At the r²SCAN level, Mn5Fe2H13 (R3m) shows a maximum atomic magnetic moment μ_max of 3.96 Bohr magnetons, a magnetization of 0.00 T, an abs(P(E_F)) of 0.00 % and an energy of the lowest non-ferromagnetic order relative to the ferromagnetic state of -176 meV per magnetic atom.
According to Meep, on r2SCAN with the gap of HSE06, Ni2MnS3 (P63/mmc) has a wire-grid PER at 193 nm of 37.9 dB and a transmission of the wire grid at 193 nm of 27 %.